[r²SCAN] Y3Sc2InN6 (C2/m, No. 12): distance from scandium to the closest atom in its first coordination shell = 2.234 Å, largest Sc–ligand distance in the first coordination shell = 2.417 Å
[r²SCAN] thortveitite-type Sc2Ge2O7 (C2/m, No. 12): distance from scandium to the closest atom in its first coordination shell = 2.075 Å, largest Sc–ligand distance in the first coordination shell = 2.185 Å